freestanding (001)-oriented HfO2 thin film 6 cation layers thick, cut from the ferroelectric orthorhombic Pca2_1 phase, polar c axis, 2 F⁻ adsorbed on the positive surface and 2 O replaced by F on the negative surface per 26 Å² cell, faces labeled by the as-cut polarization; LDA on r2SCAN+rVV10 geometries (remark: not checked against measurements; the film left that phase as it relaxed, and what it became depends on the search; rough, as the bare film leaves this phase); per-pair energy of placing charges on the bare film's surfaces by reaction with HF and elimination of H2O (negative means energetically favourable): -3.094 eV
unsupported 8-cation-layer Hf0.5Zr0.5O2 (100) slab cleaved from the tetragonal P42/nmc phase, hkl relative to a 3.6 Å × 3.6 Å × 5.2 Å cell, alternating Hf and Zr cation planes, each surface covered with 4 H2O per 37 Å² cell; r2SCAN on r2SCAN+rVV10 geometries (remark: the same calculation in r2SCAN+rVV10 missed its lab check; rough, as the bare film leaves this phase); integral adsorption energy per H2O, starting from the uncovered film (negative for exothermic uptake): -1.068 eV
freestanding (100)-oriented ZrO2 thin film 2 cation layers thick, cut from the ferroelectric orthorhombic Pca2_1 phase, polar axis [001], H2O-covered surfaces (2 H2O/26 Å² each); r2SCAN+rVV10 (remark: this method missed its lab check; rough, as the bare film leaves this phase); integral adsorption energy per H2O, starting from the uncovered film (negative for exothermic uptake): -1.331 eV